DFT results

Formula; Symmetry; Theory; Result
La2RhPdGe4; Amm2; DFT-r2SCAN; "interband ε2 (3 eV) 11; interband ε2 (5 eV) 9.2"
hexagonal Ge3 Hf1 La1; P6₃/mmc, hexagonal; DFT-r2SCAN; "interband ε2 (3 eV) 18; interband ε2 (5 eV) 11"
cubic In1 La4 Ru1; F4̄3m, cubic; DFT-r2SCAN; "interband ε2 (3 eV) 14; interband ε2 (5 eV) 6.2"
tetragonal C4 Mo1 Ti4; I4/m, tetragonal; DFT-r2SCAN; "interband ε2 (3 eV) 16; interband ε2 (5 eV) 10"
rhombohedral Ca1 Mo6 Te8; R3̄, rhombohedral; r²SCAN+rVV10; "interband ε2 (3 eV) 17; interband ε2 (5 eV) 11"
monoclinic Au4 Ga2 Sn5; C2/m, monoclinic; DFT-r2SCAN; "interband ε2 (3 eV) 8.2; interband ε2 (5 eV) 3.3"
tetragonal Hf2 Pd1 Pt9; P4/mmm, tetragonal; DFT-r2SCAN; "interband ε2 (0.5 eV) 79; interband ε2 (0.75 eV) 38; interband ε2 (1 eV) 30; interband ε2 (1.25 eV) 27; interband ε2 (1.5 eV) 31; interband ε2 (2 eV) 36"
Rh2TiGa; Fm-3m; DFT-r2SCAN; "interband ε2 (0.5 eV) 18; interband ε2 (0.75 eV) 30; interband ε2 (1 eV) 31; interband ε2 (1.25 eV) 7.5; interband ε2 (1.5 eV) 5.3; interband ε2 (2 eV) 18"
orthorhombic Ga2 In3 Zn9; Immm, orthorhombic; DFT-r2SCAN; "interband ε2 (3 eV) 6.1; interband ε2 (5 eV) 1.2"
La2MgZn; P4/mmm; DFT-r2SCAN; "interband ε2 (3 eV) 7.6; interband ε2 (5 eV) 5.3"
orthorhombic Co7 Fe1; Fmmm, orthorhombic; DFT-r2SCAN; "interband ε2 (0.5 eV) 54; interband ε2 (0.75 eV) 38; interband ε2 (1 eV) 26; interband ε2 (1.25 eV) 22; interband ε2 (1.5 eV) 22; interband ε2 (2 eV) 22"
tetragonal B2 Hf2 Ir1; P4/mbm, tetragonal; DFT-r2SCAN; "interband ε2 (0.5 eV) 23; interband ε2 (0.75 eV) 17; interband ε2 (1 eV) 20; interband ε2 (1.25 eV) 22; interband ε2 (1.5 eV) 17; interband ε2 (2 eV) 16"
monoclinic Hf4 In5 Ir2; P2/m, monoclinic; DFT-r2SCAN; "interband ε2 (0.5 eV) 54; interband ε2 (0.75 eV) 45; interband ε2 (1 eV) 38; interband ε2 (1.25 eV) 33; interband ε2 (1.5 eV) 30; interband ε2 (2 eV) 21"
orthorhombic Ag4 Ga2 In1; Cmmm, orthorhombic; DFT-r2SCAN; "interband ε2 (3 eV) 8.6; interband ε2 (5 eV) 3.5"
tetragonal Ba2 O4 Sb1; I4/mmm, tetragonal; DFT-r2SCAN; "interband ε2 (3 eV) 0.12; interband ε2 (5 eV) 2.0"
orthorhombic Pt5 Si3 Sr2; Ibam, orthorhombic; DFT-r2SCAN; "interband ε2 (0.5 eV) 78; interband ε2 (0.75 eV) 54; interband ε2 (1 eV) 40; interband ε2 (1.25 eV) 32; interband ε2 (1.5 eV) 24; interband ε2 (2 eV) 14"
Y2GeSi; Amm2; DFT-r2SCAN; "interband ε2 (0.5 eV) 9.1; interband ε2 (0.75 eV) 21; interband ε2 (1 eV) 20; interband ε2 (1.25 eV) 15; interband ε2 (1.5 eV) 13; interband ε2 (2 eV) 12"
hexagonal Ir3 La1 Pd2; P6/mmm, hexagonal; DFT-r2SCAN; "interband ε2 (3 eV) 13; interband ε2 (5 eV) 7.6"
hexagonal Au2 Hf3 In3; P6̄2m, hexagonal; DFT-r2SCAN; "interband ε2 (3 eV) 15; interband ε2 (5 eV) 9.5"
Ag4Al7; C2/m; DFT-r2SCAN; "interband ε2 (0.5 eV) 138; interband ε2 (0.75 eV) 99; interband ε2 (1 eV) 71; interband ε2 (1.25 eV) 57; interband ε2 (1.5 eV) 49; interband ε2 (2 eV) 28"
orthorhombic Au1 Cu2 Ge1; Pnma, orthorhombic; DFT-r2SCAN; "interband ε2 (0.5 eV) 101; interband ε2 (0.75 eV) 68; interband ε2 (1 eV) 47; interband ε2 (1.25 eV) 37; interband ε2 (1.5 eV) 27; interband ε2 (2 eV) 20"
monoclinic Au8 Ga2 Y1; C2/m, monoclinic; DFT-r2SCAN; "interband ε2 (3 eV) 9.4; interband ε2 (5 eV) 5.9"
tetragonal Ca2 Pd1 Si3 Zn4; P4̄m2, tetragonal; DFT-r2SCAN; "interband ε2 (0.5 eV) 30; interband ε2 (0.75 eV) 27; interband ε2 (1 eV) 25; interband ε2 (1.25 eV) 15; interband ε2 (1.5 eV) 12; interband ε2 (2 eV) 18"
RuPt2Au; R-3m; DFT-r2SCAN; "interband ε2 (3 eV) 13; interband ε2 (5 eV) 5.0"
tetragonal Ir3 Sc1; I4/mmm, tetragonal; DFT-r2SCAN; "interband ε2 (0.5 eV) 109; interband ε2 (0.75 eV) 69; interband ε2 (1 eV) 55; interband ε2 (1.25 eV) 43; interband ε2 (1.5 eV) 41; interband ε2 (2 eV) 29"
orthorhombic In4 La1 Ru1; Pmma, orthorhombic; DFT-r2SCAN; "interband ε2 (3 eV) 17; interband ε2 (5 eV) 9.5"
hexagonal Fe3 Sn1 Ti2; P6₃/mmc, hexagonal; DFT-r2SCAN; "interband ε2 (3 eV) 16; interband ε2 (5 eV) 5.9"
Nb2Rh9Zn; P4/mmm; DFT-r2SCAN; "interband ε2 (0.5 eV) 68; interband ε2 (0.75 eV) 57; interband ε2 (1 eV) 60; interband ε2 (1.25 eV) 57; interband ε2 (1.5 eV) 46; interband ε2 (2 eV) 39"
orthorhombic Ag6 Al1 Mg5; Immm, orthorhombic; DFT-r2SCAN; "interband ε2 (0.5 eV) 56; interband ε2 (0.75 eV) 25; interband ε2 (1 eV) 10; interband ε2 (1.25 eV) 8.8; interband ε2 (1.5 eV) 9.0; interband ε2 (2 eV) 23"
tetragonal Au1 Si3 Sr2 Zn4; P4̄m2, tetragonal; DFT-r2SCAN; "interband ε2 (3 eV) 18; interband ε2 (5 eV) 6.7"
tetragonal Al1 Rb1 Si1; P4/nmm, tetragonal; DFT-r2SCAN; "interband ε2 (0.5 eV) 0.45; interband ε2 (0.75 eV) 1.1; interband ε2 (1 eV) 3.0; interband ε2 (1.25 eV) 6.6; interband ε2 (1.5 eV) 3.8; interband ε2 (2 eV) 7.7"
orthorhombic Bi3 Sr1; Immm, orthorhombic; r²SCAN+rVV10; "interband ε2 (3 eV) 13; interband ε2 (5 eV) 5.4"